Simulation summary

Within HSE06 hybrid DFT, a nearest-neighbor Ta_Hf–Y_Hf pair in o-HfO2 [Pca21] (charge +1, spin 1/2, about C1 symmetry, nucleus: O with 2 Hf at 2.11 to 2.15 Å, 1 Y at 2.37 Å and 1 O at 2.38 Å, with the most spin) (remark: the electron may be partly the host's own) is found to have a ¹⁷O A-tensor eigenvalue of smallest magnitude of 52.7 MHz, an intermediate-magnitude principal value of the ¹⁷O hyperfine tensor of 54.0 MHz, a largest-magnitude principal value of the ¹⁷O hyperfine tensor of -257 MHz and a core contribution to the ¹⁷O Fermi contact term of 88.4 MHz.
A Ru_i center in α-Al2O3 [R-3c] (charge +3, spin 1/2, about C1 symmetry, nucleus: O with 4 Al at 1.88 to 2.17 Å and 1 Ru at 2.05 Å, 2.05 Å from the atom with the most spin) was studied in HSE06 hybrid DFT, where its ¹⁷O A-tensor eigenvalue of smallest magnitude equals 4.00 MHz, its intermediate-magnitude principal value of the ¹⁷O hyperfine tensor equals 4.43 MHz, its largest-magnitude principal value of the ¹⁷O hyperfine tensor equals -10.1 MHz and its core contribution to the ¹⁷O Fermi contact term equals 2.67 MHz.